First-principles data

Q: What does r²SCAN+rVV10 give for a (110)-oriented SnGa2HgAs4 surface (space group #82)?
A: The surface energy σ is 0.74 J m⁻².

Task: estimate the r²SCAN result for a (100)-oriented L12 IrMn3 surface (space group #221).
Answer: surface energy σ 2.23 J m⁻²

Q: What does r²SCAN give for a (110)-oriented Mn4Co2CdLiS8 surface (space group #111)?
A: The surface energy σ is 0.63 J m⁻².

Q: What does r²SCAN+rVV10 give for the (001) surface of V3Te2 (space group I4/mmm)?
A: The surface energy σ is 0.23 J m⁻².

Q: What does GGA-PBEsol give for a (100)-oriented AlNbMn2 surface (space group #225)?
A: The surface energy σ is 2.58 J m⁻².

Task: estimate the r²SCAN result for a (010)-oriented Zn2PbO4 surface (space group #74).
Answer: surface energy σ 1.00 J m⁻²

Q: What does r²SCAN give for a (213)-oriented Ta2SrH7 surface (space group #109)?
A: The surface energy σ is 0.80 J m⁻².

Task: estimate the r²SCAN result for a (112)-oriented NiCo3 surface (space group #139).
Answer: surface energy σ 2.29 J m⁻²

Q: What does r²SCAN give for a (001)-oriented Nb2TaN5 surface (space group #12)?
A: The surface energy σ is 0.75 J m⁻².

Q: What does r²SCAN+rVV10 give for the (123) surface of KTlBr4 (space group I41/a)?
A: The surface energy σ is 0.20 J m⁻².

Task: estimate the r²SCAN result for a (001)-oriented GeNb4Te8 surface (space group #44).
Answer: surface energy σ 0.30 J m⁻²

Task: estimate the r²SCAN result for a (100)-oriented CoMnB surface (space group #62).
Answer: surface energy σ 2.72 J m⁻²

Q: What does r²SCAN give for the (111) surface of Cs2SbBr6 (space group Fm-3m)?
A: The surface energy σ is 0.08 J m⁻².

Q: What does r²SCAN give for a (010)-oriented LiK3Ge2Si2 surface (space group #62)?
A: The surface energy σ is 0.37 J m⁻².

Task: estimate the GGA-PBEsol result for a (211)-oriented Ga4Cr2Lu surface (space group #139).
Answer: surface energy σ 1.61 J m⁻²

Task: estimate the r²SCAN result for the (011) surface of Nb2V4O9 (space group Cc) (remark: may be polar).
Answer: surface energy σ 1.49 J m⁻²

Task: estimate the r²SCAN+rVV10 result for a (001)-oriented In2FeCu3Te6 surface (space group #115).
Answer: surface energy σ 0.32 J m⁻²

Task: estimate the r²SCAN result for a (10-14)-oriented NaF3 surface (space group #166).
Answer: surface energy σ 0.21 J m⁻²

Task: estimate the r²SCAN result for a (01-15)-oriented BaHg2As2O8 surface (space group #148).
Answer: surface energy σ 0.41 J m⁻²

Task: estimate the r²SCAN result for a (0001)-oriented Ir2Ni3BaO12 surface (space group #147).
Answer: surface energy σ 0.86 J m⁻²

Task: estimate the GGA-PBEsol result for a (01-11)-oriented AlRu3Cr2 surface (space group #164).
Answer: surface energy σ 2.88 J m⁻²

Q: What does GGA-PBEsol give for a (114)-oriented W2V3C3 surface (space group #139)?
A: The surface energy σ is 2.69 J m⁻².

Q: What does r²SCAN give for a (-112)-oriented HfY3La3SrO12 surface (space group #1)?
A: The surface energy σ is 1.22 J m⁻².

Task: estimate the r²SCAN result for the (001) surface of Li3YCo2Zr2N6 (space group Cm).
Answer: surface energy σ 1.01 J m⁻²

Task: estimate the r²SCAN result for a (061)-oriented MnW2B2 surface (space group #65).
Answer: surface energy σ 3.23 J m⁻²

Q: What does r²SCAN give for a (01-12)-oriented MoCrO3 surface (space group #161) (remark: may be polar)?
A: The surface energy σ is 1.53 J m⁻².

Q: What does r²SCAN give for the (101) surface of Au2Ga3Al (space group P4/nmm)?
A: The surface energy σ is 0.92 J m⁻².

Q: What does r²SCAN give for the (010) surface of OsSb2O6 (space group C2/c)?
A: The surface energy σ is 0.71 J m⁻².

Q: What does r²SCAN give for a (11-20)-oriented CoFe2Mn2 surface (space group #160)?
A: The surface energy σ is 2.09 J m⁻².

Task: estimate the r²SCAN+rVV10 result for the (101) surface of Cu2GeSb2S6 (space group P-42c).
Answer: surface energy σ 0.41 J m⁻²

Task: estimate the r²SCAN result for the (10-12) surface of LuScVFe3 (space group P63mc).
Answer: surface energy σ 1.98 J m⁻²

Q: What does r²SCAN give for a (101)-oriented IrNiY2 surface (space group #11) (NM calculation)?
A: The surface energy σ is 1.29 J m⁻².